[ωB97M-V//ωB97X-D3(BJ)] gas-phase dissociation BMeF⁺ → BMe⁺ + F (remark: not checked against measurements): D(0 K) = 7.90 eV
[LAK on r²SCAN geometries] amorphous InGaZnO4 of low density (4.75 g/cm³), Ga atom (neighbours O at 1.84, 1.86 and 1.88 Å; H at 1.58 Å; nearest metal Ga at 3.22 Å; 1.58 Å from the defect) at an O vacancy holding one H (charge -1; as H on metal; the missing O was bonded to 2 In and 1 Ga; nearest metals Ga at 1.6 Å, In at 2.3 Å, Ga at 3.3 Å, In at 3.6 Å and In at 3.7 Å) (remark: such values missed their lab check; a learned potential made the glass; metals trap two of the electrons, and in HSE06 such forms are almost never as stable as charge +1): ⁷¹Ga quadrupolar coupling constant C_Q = -9.4 MHz, η_Q = 0.71
[GGA-PBEsol] hafnium molybdenum silicide (HfMoSi) [Pnma], r2SCAN structure, axes b < a < c: areal ballistic conductance for transport normal to the (111) plane = 0.357 ×10¹⁵ S/m²
[PBEsol ΔSCF on r²SCAN+rVV10 geometries] amino-functionalized (001) facet of monoclinic-phase HfO2, carrying 3.8 NH2 bridges and 3.8 OH bridges per nm², C atom (in C3H9Si; bonded to 3 H and Si; one of 3 alike) of reacted SiMe3Cl (split into C3H9Si (on N) and Cl (on Hf)), coverage 0.95 per nm² (remark: its lab check passed, but had no case like this; the surface is metastable, as it has a lower form; other products may be lower): binding energy E_b of the carbon 1s level with respect to the vacuum level of the surface without adsorbates (calibrated to one measured line) = 289.09 eV
[r²SCAN + transition-state theory with r²SCAN vibrations] Zr2Si [I4/mcm], 0.2 at.% excess Zr (remark: this method missed its lab check on diffusion in compounds; a lower path may exist): E_a(D_f.u., ∥ c, 300 °C) for net transport of whole formula units, non-tracer = 2.22 eV, log10[D_f.u. (cm² s⁻¹)] for net mass transport, not tracer diffusion, at 100 °C, ∥ c = -33.9, log10[D_f.u. (cm² s⁻¹)] for net mass transport, not tracer diffusion, at 300 °C, ∥ c = -23.3, log10[D_f.u. (cm² s⁻¹)] for net mass transport, not tracer diffusion, at 400 °C, ∥ c = -20.4, pre-exponential factor of the net-transport (non-tracer) diffusion coefficient of whole formula units along the c axis = 0.0002 cm²/s, c-axis activation volume for net diffusive transport of whole formula units (not tracer diffusion) = 0.36 atomic volumes
[LC-ωPBE-D3(BJ)/SMD//B3LYP-D4] the aqueous oxidation of the Si-Ge bond of Si(OSiH3)3-GeH3 (a cluster model of SiGe under its native oxide) by H2O2, 3 further explicit waters, etchant at 1 mol/L, a second alternative to the lowest path found, one-step oxidation (remark: this method missed its lab check; ωB97M-V's barriers for Ge and SiGe are far above those from measured etch rates): largest free energy barrier at 25 °C measured from the reactants or any preceding minimum = 139.3 kJ/mol
[rev-vdW-DF2] cobalt silicide (CoSi2) [Fm-3m], (210) surface plane, outer planes as cut: Si2/Co/Si2/Co at depths of 0.0/0.6/1.2/1.8 Å (remark: not checked against measurements): work function φ = 5.10 eV; vs lab value: CoSi2 (Fm-3m): work function = 4.4 eV (approximate mid-value of reported values)
[r²SCAN on HSE06 geometries] hafnon (HfSiO4), silicon antisite on the hafnium site, charge +2, spin 1, about C1 symmetry, nucleus: O with 1 Si at 1.67 Å and 1 Hf at 2.15 Å, 2.85 Å from the atom with the most spin (remark: a lower, rearranged state exists): e²qQ/h for ¹⁷O = -9.92 MHz, ∫(ρ↑ − ρ↓) dV over the atom's Voronoi cell = 0.634 electrons
[GGA-PBEsol] SrTiO3 in the perovskite structure with 3 La and 3 Al substituting for Sr and Ti, respectively, per 8 f.u., one quasi-random cell, stress-free, space group P1, pseudocubic axes a ≤ b ≤ c (remark: the same calculation in r2SCAN+rVV10 missed its lab check; omits the quantum motion that keeps real SrTiO3 non-polar): ω_soft (E ∥ a) = 96 cm^-1, polar soft-mode frequency ω_SM along b = 38 cm^-1, soft phonon frequency for polarization along c = 160 cm^-1, a-axis soft-mode contribution normalized to the a-axis ionic dielectric constant = 0.11, soft-mode fraction of the ionic dielectric constant along b = 0.19, Δε_soft/ε_ion along c = 0.32
[BEEF-vdW on rev-vdW-DF2 geometries] bare α-Al2O3(0001), ordered monolayer of the phosphonic acid C18H39O3P (R-PO(OH)2 → RPO3H* + H*, R = octadecyl, H* on a surface anion), 3.41 molecules per nm², 2 per cell (remark: not checked against measurements; protons moved, so the layer isn't quite the equation's product; includes a rearrangement of the surface): monolayer formation energy per molecule from the uncoated substrate and the vapor (negative values favorable) = -4.49 eV
[rev-vdW-DF2] WSe2–MoSe2–WSe2 trilayer slab with atomic planes in the sequence AbA BcB CbC from bottom to top, sites lettered from the bottom, anions in capitals, strained to a common lattice (remark: not checked against measurements): lattice const. = 3.297 Å, binding energy per interface between layers = 22.83 meV/Å², electrostatic potential of the top vacuum region relative to the bottom one = -54.8 mV, out-of-plane 2D polarization (positive upward) = -0.485 pC/m
[DD-PBE0 on r²SCAN geometries] extra In atom in organosilicate low-k glass (SiCOH) with one methyl group bonded to each Si, charge +1, mean over cells (remark: not checked against measurements; the glass is a bond-switching model): overall barrier to travel 10 Å from the most stable position = 0.83 eV
[r²SCAN+rVV10//rev-vdW-DF2] Ir(211) with adsorbed CO2 (remark: the same calculation in rev-vdW-DF2 missed its lab check on binding energies): adsorption Gibbs free energy ΔG_ads(T, p) at T = 200 °C and p = 10 Pa, harmonic approximation = 0.31 eV, adsorption Gibbs free energy ΔG_ads(T, p) at T = 300 °C and p = 10 Pa, harmonic approximation = 0.54 eV, adsorption Gibbs free energy ΔG_ads(T, p) at T = 400 °C and p = 10 Pa, harmonic approximation = 0.76 eV
[optB88-vdW//rev-vdW-DF2] I atom transfer from adsorbed SiCl2I to the Si-terminated C54-TiSi2(111) surface, leaving SiCl2* (remark: the same calculation in rev-vdW-DF2 missed its lab check): intrinsic activation energy of the surface step, from the adsorbed reactant = 0.08 eV
[HSE] wurtzite AlN [P63mc], vacancy of N next to interstitial H, charge +1, spin 1/2, about C1 symmetry, nucleus: H with 2 Al at 1.76 to 1.79 Å, part of the defect, 2.47 Å from the atom with the most spin (remark: this charge is never the stable one): isotropic hyperfine constant a of the ¹H nucleus = 132 MHz, T(¹H) (A∥ = A_iso + 2T) = 9.12 MHz, ∫(ρ↑ − ρ↓) dV over the atom's Voronoi cell = 0.197 electrons, l = 0 projected spin population in the atom's PAW sphere = 0.033 electrons, integrated p spin density inside the atomic PAW sphere = 0.004 electrons
[r²SCAN] cobalt at the commensurate interface between Cu(111) and the Ta-terminated (0001) surface of trigonal Ta2N, substituting for Cu 1.0 Å from the interface plane, one solute atom per 0.72 nm², matched at 13:9 surface cells, rotated by 13.9°, Ta2N strained by -1.2% and -1.2% (remark: not checked against measurements; an idealized interface, with no sites tried inside the Ta2N): solute segregation energy, referenced to a substitutional site in bulk Cu (negative values favour segregation) = -0.26 eV
[HSE06 ΔSCF on r²SCAN+rVV10 geometries] amorphous SiO2 with 4.1 OH per nm², surface O atom (bonded to Si, and to Al of the adsorbate; 2.2 Å below the adsorbate-free surface's top heavy atom) beside reacted AlHMe2 (split into C2H6Al (on O) and H (on Si)), coverage 0.69 per nm² (remark: its lab check passed, but had no case like this; one small patch, and a learned potential made the glass; the surface is metastable, as it has a lower form; other products may be lower): binding energy E_b of the oxygen 1s level with respect to the vacuum level of the surface without adsorbates (calibrated to one measured line) = 536.78 eV, O 1s relative binding energy (substrate line set to zero) = -1.39 eV
[optB88-vdW//rev-vdW-DF2] splitting of CH2CO* into co-products CH2* and CO* on the (111) face of platinum (remark: the same calculation in rev-vdW-DF2 missed its lab check): intrinsic activation energy of the surface step, from the adsorbed reactant = 0.99 eV, TS energy vs. gas-phase reactant = -0.84 eV
[transition-state theory with Eckart tunneling on CCSD(T)//ωB97X-D3(BJ)] the gas-phase ligand exchange AlH(CH3)2 + SiH2I2 → Al(CH3)2I + SiH3I (remark: not checked against measurements; overstated, as the saddle lies below the reactants; its basis overbinds saddles with such heavy atoms, so the barrier is probably too low): log10 of the high-pressure-limit rate constant (cm³ molecule⁻¹ s⁻¹) at 100 °C = -15.1, log10 of the high-pressure-limit rate constant (cm³ molecule⁻¹ s⁻¹) at 200 °C = -15.1, log10 of the high-pressure-limit rate constant (cm³ molecule⁻¹ s⁻¹) at 300 °C = -15.0, log10 of the high-pressure-limit rate constant (cm³ molecule⁻¹ s⁻¹) at 400 °C = -14.9
[transition-state theory on rev-vdW-DF2//r²SCAN+rVV10] Cu native-oxide surrogate, Cu2O(100) with 5.6 bridging OH per square nanometer, reaction C6H6N* + H2 → aniline + H* at a full inhibitor layer of aniline (bound by aniline + OH* → C6H6N* + H2O; 4.2 per nm²), 1.43 nm² cell, gas at 10 Pa (remark: r2SCAN+rVV10 missed its lab check on layers' densities and losses; a higher saddle may lie on the way; a lower path may exist): log₁₀ of the net reaction rate per surface site (s⁻¹) at 150 °C, side reactions ignored = -15.1, log₁₀ of the net reaction rate per surface site (s⁻¹) at 250 °C, side reactions ignored = -11.6, log₁₀ of the net reaction rate per surface site (s⁻¹) at 350 °C, side reactions ignored = -9.2, log₁₀ of the net reaction rate per surface site (s⁻¹) at 450 °C, side reactions ignored = -7.4
[CCSD(T)//ωB97X-D3(BJ)] loss of a neutral Mo atom on electron ionization of gaseous Mo(C2H4) to leave C2H4⁺ and 2 free electrons (remark: not checked against measurements): thermochemical reaction threshold ΔE(0 K) = 11.19 eV
[r²SCAN+rVV10] bare Cu(111) slab, (cyclopentadienyl)tris(dimethylamido)hafnium adsorbed on a full inhibitor layer of iodoethane (bound by EtI → C2H5* + I*; 2.7 per nm²), 1.48 nm² cell: shortest Hf–I distance between the molecule and an inhibitor (Hf in the molecule, I in the inhibitor) = 4.29 Å, precursor Hf height relative to the top of the undisturbed layer (highest heavy atom) = 3.8 Å, net Bader charge on the adsorbed molecule = -0.02 e
[LDA] La-doped polar orthorhombic ZrO2 (Pca2₁) with La on 12.5% of cation sites, compensating vacancies on 3.12% of O sites, and the dopants filling adjacent cation planes normal to b in turn, stress-free, Zr28La4O62 cell, single domain, axis 1 the long one and 3 along the polarization as counted from fluorite (remark: not checked against measurements; linear only in small strains): second-order elastic constant C44 = 79 GPa, second-order elastic constant C55 = 51 GPa, second-order elastic constant C66 = 82 GPa
[RPBE on r²SCAN+rVV10 geometries] single Pt atom on free-standing graphene with a single C vacancy (biaxial tension, 4%) (remark: not checked against measurements; leaving the opening costs more): energy barrier for passing through the monolayer from the landing site = 1.75 eV
[r²SCAN] P21/c Hf0.5Zr0.5O2 with 18.8% of the cations replaced by Eu, charge-balanced by O vacancies at 4.69% site concentration, stress-free, one quasi-random Hf13Zr13Eu6O61 cell (remark: not checked against measurements): minimum pseudocubic lattice parameter = 5.223 Å, b_pc (a_pc ≤ b_pc ≤ c_pc) = 5.242 Å, longest pseudocubic lattice parameter = 5.366 Å
[HSE06 on r²SCAN geometries] non-crystalline In–Ga–Zn oxide with [In]:[Ga]:[Zn] = 1:1:2, O atom (neighbours In at 2.06 Å (which has 5 O), In at 2.10 Å (4 O), In at 2.13 Å (6 O); 3.39 Å from the defect) at an O vacancy (charge +1; the missing O was bonded to 3 In and 1 Zn; nearest metals Zn at 1.9 Å, In at 2.1 Å, In at 2.4 Å, In at 2.7 Å and Zn at 3.6 Å) (remark: not checked against measurements; a learned potential made the glass; it may ionize in a larger cell; this form is never the stable one in HSE06): A_iso(¹⁷O) = -55.8 MHz, ¹⁷O hyperfine principal value (smallest in magnitude) = -44.3 MHz, ¹⁷O hyperfine principal value (intermediate in magnitude) = -44.7 MHz, ¹⁷O hyperfine tensor eigenvalue of greatest magnitude = -78.4 MHz
[rev-vdW-DF2] c-[C(CH2CH3)(SiCl3)CHCHCHCH] adsorbed on NiSi2(111) with Si termination (remark: this method missed its lab check on binding energies): adsorption Gibbs free energy ΔG_ads(T, p) at T = 200 °C and p = 10 Pa, harmonic approximation = 0.56 eV, adsorption Gibbs free energy ΔG_ads(T, p) at T = 300 °C and p = 10 Pa, harmonic approximation = 0.87 eV, adsorption Gibbs free energy ΔG_ads(T, p) at T = 400 °C and p = 10 Pa, harmonic approximation = 1.17 eV
[scalar-relativistic r²SCAN] an isolated pair of neutral Ne and K atoms, lowest electronic state found: ΔE from the lowest to the next-lowest electronic configuration found at R = 0.125 Å = 0.56 eV, ΔE from the lowest to the next-lowest electronic configuration found at R = 0.15 Å = 0.92 eV, ΔE from the lowest to the next-lowest electronic configuration found at R = 0.2 Å = 0.84 eV, ΔE from the lowest to the next-lowest electronic configuration found at R = 0.25 Å = 0.66 eV, ΔE from the lowest to the next-lowest electronic configuration found at R = 0.35 Å = 0.33 eV, ΔE from the lowest to the next-lowest electronic configuration found at R = 0.5 Å = 0.63 eV
[ωB97M(2)//PBE0-D3(BJ)] the gas-phase reaction InCl(OH)2 → InCl(OH) + OH (remark: not checked against measurements): DH_298 (bond dissociation enthalpy) = 349.9 kJ/mol
[LAK on r²SCAN geometries] non-crystalline In–Ga–Zn oxide with [In]:[Ga]:[Zn] = 2:2:1, Zn atom (bonded to 4 O at 1.92 to 1.98 Å), defect-free, quenched sample 1 (remark: such values missed their lab check; a learned potential made the glass): ⁶⁷Zn quadrupole coupling constant (C_Q) = 13.7 MHz
[GGA-PBEsol] a 3-atom Ir cluster on a free monolayer of MoS2, with one top S in 16 missing, unreacted with the surface (remark: the same calculation in r2SCAN+rVV10 missed its lab check): energy of the heaped or upright form less the flat-lying form = 1.47 eV
[r²SCAN] titanium nitride (TiN) [Fm-3m], self-supporting film (orientation (100), thickness 0.85 nm), 4 atomic layers, 300 K, current along [011] (remark: not checked against measurements): ballistic Landauer conductance per unit width at μ − E_F = -0.2 eV = 11.4 G₀/nm, ballistic Landauer conductance per unit width at μ − E_F = -0.1 eV = 12.1 G₀/nm, ballistic Landauer conductance per unit width at μ − E_F = +0.1 eV = 15.1 G₀/nm, ballistic Landauer conductance per unit width at μ − E_F = +0.2 eV = 15.9 G₀/nm